First-principles data

r²SCAN run on amorphous In-Ga-Zn-O (In:Ga:Zn = 4:1:1), metal with a share of the trapped electrons at an O vacancy holding one H (charge -1; with two electrons trapped on metals) (remark: such values missed their lab check; a learned potential made the glass; most sites may ionize in a larger cell; some sites aren't minima in HSE06; some sites include a lasting rearrangement of the glass; most sites are probably less stable than at charge +1) finished: absolute ⁷¹Ga C_Q (mean of 9 sites where that metal is Ga) = 16.1 MHz, ⁷¹Ga QCC magnitude (C_Q), min. of 9 sites where the metal is Ga = 8.9 MHz, highest gallium-71 quadrupolar coupling magnitude C_Q across 9 sites where the atom is gallium = 27.6 MHz, 1σ width of the distribution of ⁷¹Ga quadrupolar coupling magnitudes C_Q over 9 sites where that atom is gallium = 6.0 MHz